MS0 run on CrRu5Si4(101) surface (P4/mmm, tetragonal), 8.5 Å film (remark: not the ground state; doubtful) finished: work function = 4.3 eV
AM05 run on VCu2(001) surface (I4/mmm, tetragonal), 11.3 Å film finished: work function = 3.9 eV
HSE12s+SOC run on PtTe5, slab model of the (100) surface, about 10 Å thick finished: work function = 4.9 eV
HSE run on Mn3Sn2, slab model of the (10-11) surface, about 9 Å thick, with Pb for the outermost Sn (remark: doubtful: the result may owe much to the strain of another method's geometry) finished: work function = 4.3 eV
PBEsol+SOC run on CrAl3(0001) surface (P6_3/mmc, hexagonal), 9.1 Å film finished: work function = 4.4 eV
r2SCAN+SOC run on Au5Ag6Sn(001) surface (Immm, orthorhombic), 18.4 Å film finished: work function = 4.5 eV
GGA-PBEsol run on AuSn4Sb(001) surface (C2/c, monoclinic), 11.8 Å film finished: work function = 4.2 eV
DFT-LDA run on TaPt2S3Se3 (Cm, monoclinic), nanosheet, 2 layers (remark: doubtful) finished: work function = 4.8 eV
r2SCAN+SOC run on WMo8 (I4/mmm), (101) surface, 8.9 Å film finished: work function = 3.8 eV
r²SCAN run on RuB(010) surface (Immm, orthorhombic), 4.9 Å film finished: work function = 5.5 eV
GGA-PBEsol run on Co2Ag2Cu, (001) film, about 11 Å thick (on the ordered crystal's own axes) finished: work function = 4.5 eV
DFT-LDA run on LaBi2Sb2(001) surface (Cmcm, orthorhombic), 9.5 Å film finished: work function = 4.2 eV
HSE run on AuCu5Sn6 (R-3), (11-20) surface, 7.2 Å film finished: work function = 4.3 eV
HISS run on Hf4ZrCo5(101) surface (P4/mmm, tetragonal), 9.2 Å film finished: work function = 3.9 eV
GGA-PBEsol run on Ti4MoIr5(110) surface (P4/mmm, tetragonal), 4.0 Å film finished: work function = 4.5 eV
HSE run on Y3Ge2(100) surface (P4/mbm, tetragonal), 7.5 Å film finished: work function = 3.0 eV
WC run on Sn3SeTe2(11-20) surface (P-3m1, trigonal), 6.5 Å film (remark: doubtful) finished: work function = 4.2 eV
r²SCAN run on Ta3W2Mo, slab model of the (100) surface, about 8 Å thick (on the ordered crystal's own axes), with Nb for the outermost W finished: work function = 3.7 eV
r2SCAN+D3(BJ)-ATM run on ScHfAg (Pnma), (110) surface, 8.5 Å film finished: work function = 3.4 eV
mBEEF run on Ag2Al (Cm), (010) surface, 8.7 Å film finished: work function = 4.3 eV
r²SCAN run on SrPdIn (Pnma), (001) surface, 12.7 Å film finished: work function = 2.6 eV
GGA-PBEsol run on HfPd2Au6, slab model of the (100) surface, about 12 Å thick (on the ordered crystal's own axes), with Hg for the outermost Au finished: work function = 4.4 eV
HISS run on V4Pd5(001) surface (I4/mmm, tetragonal), 5.5 Å film finished: work function = 4.3 eV
r²SCAN run on CaNiAgGe (P4/nmm), (100) surface, 3.9 Å film finished: work function = 4.0 eV
GGA-PBEsol run on Fe2CoGe(110) surface (F-43m, cubic), 6.0 Å film finished: work function = 4.8 eV
HLE17 run on AgAsS (Pnma), (001) surface, 11.8 Å film finished: work function = 5.9 eV
GGA-PBEsol run on ZrPd4Zn5(110) surface (P4/mmm, tetragonal), 4.3 Å film finished: work function = 4.6 eV
N12 run on Ca4S3(10-11) surface (R-3m, rhombohedral), 10.2 Å film finished: work function = 3.5 eV
HSEsol+SOC run on Nb5In(110) surface (P4/mmm, tetragonal), 7.2 Å film finished: work function = 4.7 eV
r2SCAN+SOC run on TaSn(001) surface (P2_13, cubic), 5.4 Å film finished: work function = 4.0 eV
WC run on Sr4CaZn(101) surface (P4/mmm, tetragonal), 11.5 Å film finished: work function = 2.6 eV
r2SCAN+rVV10+SOC run on HfZn2Ga2(001) surface (Cmcm, orthorhombic), 7.7 Å film finished: work function = 4.4 eV